compound; symmetry; system; theory; result
Zr2SnSe3S3; P1; -; MACE-MPA-0+D3(BJ) (machine-learned potential); heat of formation -1.11 eV per atom
BiSc2KO6; R3; 8 GPa; GGA-PBEsol; V/N 12.6 Å³/atom